A terbium dopant on a strontium site (Tb_{Sr}) in SrZn₂As₂ (P-3m1) was studied in r²SCAN with HSE06 band edges (remark: 4f levels left out), where its trap level E_t − E_v (+/0) equals 1.14 eV and its trap depth E_c − E_t (+/0) equals 0.01 eV.
A vacant palladium site (Va_{Pd}) in BaDy₂PdO₅ (P4/mbm) was studied in HSE06 (remark: 4f levels left out), where its trap level E_t − E_v (0/2-) equals 0.87 eV and its trap depth E_c − E_t (0/2-) equals 3.02 eV.
Within HSE06, an antimony dopant on a tellurium site (Sb_{Te}) in tellurium dioxide (Fdd2) (remark: further charges may be stable) is found to have a trap level E_t − E_v (+/-) of 1.25 eV and a trap depth E_c − E_t (+/-) of 3.15 eV.
The hydrogen interstitial (Hᵢ) in AgCu₂PS₄ (I-42m) was studied in HSE06, where its trap level E_t − E_v (+/-) equals 1.25 eV and its trap depth E_c − E_t (+/-) equals 1.29 eV.
O vacancy in K3VO3S (P21/m) (site 4f at 0.05 0.52 0.24) was studied in DD-RSH-CAM, where its trap level E_t − E_v (+/0) equals 3.33 eV and its trap depth E_c − E_t (+/0) equals 3.09 eV.
Within DD-RSH-CAM, In on Rb's site in Cs2RbInP2 (Ibam) (remark: further charges may be stable) is found to have a trap level E_t − E_v (2+/0) of 0.67 eV and a trap depth E_c − E_t (2+/0) of 1.25 eV.
Within r²SCAN with HSE06 band edges, a promethium dopant on a zinc site (Pm_{Zn}) in zinc sulfide (P3m1) (1b site (1/3, 2/3, 0.38)) (remark: further charges may be stable; 4f levels left out) is found to have a trap level E_t − E_v (+/0) of 3.28 eV and a trap depth E_c − E_t (+/0) of 0.11 eV.
A vacant chlorine site (Va_{Cl}) in Hg₂PBrCl (C2/m) was studied in HSE06, where its trap level E_t − E_v (+/-) equals 1.87 eV and its trap depth E_c − E_t (+/-) equals 0.26 eV.
A strontium interstitial (Srᵢ) in Ba₂SrO₃ (Immm) was studied in r²SCAN with HSE06 band edges (remark: further charges may be stable), where its trap level E_t − E_v (2+/+) equals 3.53 eV, its trap depth E_c − E_t (2+/+) equals 0.02 eV, its trap level E_t − E_v (+/0) equals 3.54 eV and its trap depth E_c − E_t (+/0) equals 0.00 eV.
Within PBE0, Zr on Sc's site next to Zr on Sc's site in cubic Sc2O3 (Ia-3) is found to have a trap level E_t − E_v (2+/0) of 5.12 eV, a trap level E_t − E_v (0/-) of 5.90 eV and a trap level E_t − E_v (-/2-) of 6.00 eV.
Within HSE06, an aluminum dopant on a titanium site (Al_{Ti}) in tetragonal magnesium orthotitanate is found to have a trap level E_t − E_v (+/-) of 1.20 eV and a trap depth E_c − E_t (+/-) of 4.03 eV.
A phosphorus dopant on a silicon site (P_{Si}) in Ca₂TiSnSi₂O₁₀ (P-1) was studied in r²SCAN with HSE06 band edges (remark: further charges may be stable), where its trap level E_t − E_v (+/0) equals 3.83 eV and its trap depth E_c − E_t (+/0) equals 1.22 eV.
Within HSE06, a beryllium interstitial (Beᵢ) in Cd₄BeSe₅ (I-4) (remark: further charges may be stable) is found to have a trap level E_t − E_v (2+/+) of 1.89 eV, a trap depth E_c − E_t (2+/+) of 0.08 eV, a trap level E_t − E_v (+/0) of 1.95 eV and a trap depth E_c − E_t (+/0) of 0.02 eV.
Within HSE06, the nitrogen-silicon pair (N_{C}–Si_{C}) in 4H-silicon carbide (P6₃mc) is found to have a trap level E_t − E_v (+/-) of 3.10 eV and a trap depth E_c − E_t (+/-) of 0.04 eV.
Within HSE06, an yttrium dopant on an aluminum site (Y_{Al}) in wurtzite aluminum nitride (P6₃mc) is found to have a trap level E_t − E_v (+/0) of 0.12 eV and a trap depth E_c − E_t (+/0) of 5.48 eV.
An indium dopant on a cadmium site (In_{Cd}) in CdSbS₂Cl (Pnma) was studied in HSE06, where its trap level E_t − E_v (+/-) equals 2.19 eV and its trap depth E_c − E_t (+/-) equals 0.22 eV.